Calculated properties

Crystal & Space group & Functional & Result \\
\hline
La$_{3}$MnPt$_{8}$ & No. 160 & DFT-r2SCAN & average Bader charge of La 1.58 e; average Bader charge of Mn 0.82 e; average Bader charge of Pt -0.70 e \\
Mg5Cu6Zn & Immm & DFT-r2SCAN & average Bader charge of Mg 1.55 e; average Bader charge of Cu -1.29 e; average Bader charge of Zn -0.03 e \\
Sr$_{3}$AuAl$_{3}$Si$_{2}$ & No. 189 & DFT-r2SCAN & density of electronic states at ε$_{F}$ 0.15 per eV per atom \\
LaSc$_{2}$Pt$_{4}$Al & No. 166 & DFT-r2SCAN & atomic volume 19 Å3/atom \\
TcSeS & F-43m & DFT-r2SCAN & atomic volume 19 Å3/atom \\
Pt$_{2}$Ge$_{3}$ & No. 167 & DFT-r2SCAN & small-sphere absorption in water over the 400–700 nm range 14 μm²/μm³; small-sphere absorption in water over the 700–1350 nm range 4.5 μm²/μm³ \\
Rh$_{2}$NiGa & No. 225 & DFT-r2SCAN & net magnetic moment μ 0.5 μ_B/atom \\
CaRh$_{4}$Sb$_{2}$ & No. 136 & DFT-r2SCAN & small-sphere absorption in water over the 400–700 nm range 18 μm²/μm³; small-sphere absorption in water over the 700–1350 nm range 4.2 μm²/μm³ \\
CaIrGa & No. 74 & DFT-r2SCAN & (ρλ)_max (worst transport axis) 20.7 ×10⁻¹⁶ Ω m² \\
CsRbV2Cl8 & R-3 & r2SCAN+U+rVV10 & average atomic basin volume of cesium from Bader analysis 38.1 Å^3; average atomic basin volume of rubidium from Bader analysis 29.9 Å^3; average atomic basin volume of vanadium from Bader analysis 11.0 Å^3; average atomic basin volume of chlorine from Bader analysis 35.9 Å^3 \\
RhPd$_{14}$Cu & No. 38 & DFT-HSE06 & calculated energy band gap 0.0 eV \\
SrMg2Ir & Cmcm & DFT-r2SCAN & real part ε$_{1}$ of the complex permittivity for 633 nm light -5.1; optical dielectric constant (imaginary part, 633 nm) 16 \\